Simulation summary

compound & symmetry & functional & result \\
\hline
AuInO2 & R-3m & r²SCAN & formation energy -1.17 eV/atom \\
Mg2GeP2Se & I-4m2 & r2SCAN+rVV10 & shear modulus 25 GPa; Young's modulus 66 GPa \\
CaIrSi2P & I4mm & GGA-PBEsol & formation energy -0.79 eV/atom \\
TaRu3B & Pm-3m & r²SCAN & formation energy -0.34 eV/atom \\